DFT results

With PET-OMat-S (machine-learned potential), we obtain for monoclinic Ga3Al3N4P2 (space group Cm) a shear modulus (Hill average) of 71.58 GPa, a Young's modulus (Hill average) of 180.5 GPa, a Poisson's ratio (Hill average) of 0.261 and a Vickers hardness (empirical estimate) of 10.81 GPa. Calculations on orthorhombic ZnCd3SSeTe2 (space group Pmm2) with MACE-MPA-0 (machine-learned potential) yield a shear modulus (Hill average) of 15.53 GPa, a Young's modulus (Hill average) of 41.58 GPa, a highest zone-centre vibration of the computed cell of 241.8 cm⁻¹, an energy of mixing from Cd4SSeTe2 and Zn4SSeTe2 in the Pmm2 structure of 4.690 meV/atom, a Poisson's ratio (Hill average) of 0.339 and a longitudinal speed of sound in a polycrystal of 3.491 km/s. Calculations on monoclinic Al5GaP2As4 (space group Cm) with PET-OMat-S (machine-learned potential) yield a shear modulus (Hill average) of 41.60 GPa, a Young's modulus (Hill average) of 104.2 GPa, a highest zone-centre vibration of the computed cell of 412.4 cm⁻¹, an energy of mixing from Ga3PAs2 and Al3PAs2 in the Imm2 structure of 2.357 meV/atom, a Poisson's ratio (Hill average) of 0.253 and a Vickers hardness (empirical estimate) of 6.281 GPa. Calculations on trigonal InAl2N2P (space group P3m1) with PET-MAD-S 1.6 (machine-learned potential) yield a shear modulus (Hill average) of 60.78 GPa, a Young's modulus (Hill average) of 156.7 GPa, an elastic constant C11 of 197.5 GPa, an elastic constant C12 of 69.90 GPa, an elastic constant C13 of 78.39 GPa and an elastic constant C33 of 280.1 GPa. With SevenNet-0 (machine-learned potential), we obtain for monoclinic Al3InO6 (space group Pc) a shear modulus (Hill average) of 98.31 GPa, a Young's modulus (Hill average) of 252.5 GPa, a highest zone-centre vibration of the computed cell of 714.8 cm⁻¹, an energy of mixing from In2O3 and Al2O3 in the Pbcn structure of 37.83 meV/atom, a Poisson's ratio (Hill average) of 0.284 and a longitudinal speed of sound in a polycrystal of 7.968 km/s. Calculations on monoclinic Sc4InGa2AlN8 (space group Cm) with PET-MAD-S 1.6+D3(BJ) (machine-learned potential) yield a shear modulus (Hill average) of 132.1 GPa, a Young's modulus (Hill average) of 328.3 GPa, a highest zone-centre vibration of the computed cell of 726.4 cm⁻¹, an energy of mixing from Sc4In3AlN8 and Sc4Ga3AlN8 in the Cm structure of 6.437 meV/atom, a Poisson's ratio (Hill average) of 0.243 and a longitudinal speed of sound in a polycrystal of 8.273 km/s. With PET-OMat-S+D3(BJ) (machine-learned potential), we obtain for triclinic Ga3Al5Sb7As (space group P1) a shear modulus (Hill average) of 29.68 GPa, a Young's modulus (Hill average) of 75.32 GPa, a highest zone-centre vibration of the computed cell of 339.4 cm⁻¹, an energy of mixing from Ga3Al5Sb8 and Ga3Al5As8 in the Cm structure of 12.25 meV/atom, a Poisson's ratio (Hill average) of 0.269 and a Vickers hardness (empirical estimate) of 4.481 GPa. Calculations on orthorhombic Co3NiCu (space group Imm2) with EAM (force field) yield a shear modulus (Hill average) of 66.72 GPa and a Young's modulus (Hill average) of 176.6 GPa. With MEAM (force field), we obtain for PtCu4 (space group Immm) a shear modulus (Hill average) of 48.32 GPa, a Young's modulus (Hill average) of 131.5 GPa, a Poisson's ratio (Hill average) of 0.361, a longitudinal speed of sound in a polycrystal of 4.321 km/s, a transverse speed of sound in a polycrystal of 2.015 km/s and an elastic Debye temperature of 290.8 K. With MACE-MPA-0 (machine-learned potential), we obtain for monoclinic Bi4S3Te3 (space group Cm) a shear modulus (Hill average) of 9.61 GPa, a Young's modulus (Hill average) of 24.62 GPa, a Poisson's ratio (Hill average) of 0.281, a longitudinal speed of sound in a polycrystal of 2.157 km/s, a transverse speed of sound in a polycrystal of 1.191 km/s and an elastic Debye temperature of 124.2 K. With PET-OMat-S (machine-learned potential), we obtain for orthorhombic HfTiGe2Si2 (space group F222) a shear modulus (Hill average) of 84.43 GPa and a Young's modulus (Hill average) of 205.7 GPa. Calculations on trigonal ZnSiN2 (space group P3m1) with PET-MAD-S 1.6+D3(BJ) (machine-learned potential) yield a shear modulus (Hill average) of 105.8 GPa, a Young's modulus (Hill average) of 268.0 GPa, an elastic constant C11 of 344.1 GPa, an elastic constant C12 of 126.6 GPa, an elastic constant C13 of 89.47 GPa and an elastic constant C33 of 424.6 GPa. With MACE-MPA-0 (machine-learned potential), we obtain for Ta3NbV2AsP5 (space group Cm) a shear modulus (Hill average) of 119.1 GPa, a Young's modulus (Hill average) of 297.2 GPa, a highest zone-centre vibration of the computed cell of 362.6 cm⁻¹ and an energy of mixing from Ta3Nb3AsP5 and Ta3V3AsP5 in the Cm structure of 7.982 meV/atom. With PET-OMat-S (machine-learned potential), we obtain for Ti2IrCo2Al (space group Amm2) a shear modulus (Hill average) of 71.84 GPa and a Young's modulus (Hill average) of 189.6 GPa. Calculations on orthorhombic SrB4S7 (space group Pmn21) with MACE-MPA-0 (machine-learned potential) yield a shear modulus (Hill average) of 41.70 GPa, a Young's modulus (Hill average) of 103.5 GPa and a Poisson's ratio (Hill average) of 0.241. With PET-MAD-S 1.6 (machine-learned potential), we obtain for hexagonal NbMoN2 (space group P-6m2) a shear modulus (Hill average) of 135.6 GPa, a Young's modulus (Hill average) of 347.5 GPa, an elastic constant C11 of 424.8 GPa, an elastic constant C12 of 202.8 GPa, an elastic constant C13 of 153.7 GPa and an elastic constant C33 of 515.6 GPa. Calculations on monoclinic Ga6P5As (space group C2) with MACE-MPA-0 (machine-learned potential) yield a shear modulus (Hill average) of 42.37 GPa and a Young's modulus (Hill average) of 108.0 GPa. Calculations on Cs2Cd2I5Br (space group I4/mmm) with GGA-PBEsol yield a shear modulus (Hill average) of 10.56 GPa, a Young's modulus (Hill average) of 27.59 GPa, a highest zone-centre vibration of the computed cell of 141.7 cm⁻¹, a Poisson's ratio (Hill average) of 0.306, a longitudinal speed of sound in a polycrystal of 2.736 km/s and a transverse speed of sound in a polycrystal of 1.446 km/s. Calculations on monoclinic Sn3Ge2SiN8 (space group Pm) with GGA-PBEsol yield a shear modulus (Hill average) of 48.54 GPa, a Young's modulus (Hill average) of 130.7 GPa, a Poisson's ratio (Hill average) of 0.346 and a Vickers hardness (empirical estimate) of 7.330 GPa. With Stillinger-Weber (force field), we obtain for CdHgZn2Se2S2 (space group Pm) a shear modulus (Hill average) of 30.87 GPa, a Young's modulus (Hill average) of 80.63 GPa, a highest zone-centre vibration of the computed cell of 419.0 cm⁻¹ and an energy of mixing from CdHgZn2S4 and CdHgZn2Se4 in the Pm structure of 6.796 meV/atom. Calculations on InN (space group F-43m) with GGA-PBE (remark: doubtful) yield a shear modulus (Hill average) of 46.98 GPa, a Young's modulus (Hill average) of 124.8 GPa, an elastic constant C11 of 154.5 GPa, an elastic constant C12 of 104.6 GPa, an elastic constant C44 of 71.60 GPa and a Poisson's ratio (Hill average) of 0.328. With SevenNet-0+D3(BJ) (machine-learned potential), we obtain for rhombohedral InGaO3 (space group R-3) a shear modulus (Hill average) of 63.62 GPa, a Young's modulus (Hill average) of 170.5 GPa, an elastic constant C11 of 292.9 GPa, an elastic constant C12 of 153.1 GPa, an elastic constant C13 of 118.9 GPa and an elastic constant C33 of 242.9 GPa. With PET-OMat-S (machine-learned potential), we obtain for Al3GaAs4 (space group Pm-3m) a shear modulus (Hill average) of 36.88 GPa, a Young's modulus (Hill average) of 95.97 GPa, an energy of mixing from AlAs and GaAs in the Fm-3m structure of 3.904 meV/atom, a Poisson's ratio (Hill average) of 0.301, a longitudinal speed of sound in a polycrystal of 5.115 km/s and a transverse speed of sound in a polycrystal of 2.729 km/s. With PET-OMat-S (machine-learned potential), we obtain for monoclinic Sc5InN6 (space group C2/m) a shear modulus (Hill average) of 130.1 GPa and a Young's modulus (Hill average) of 316.8 GPa.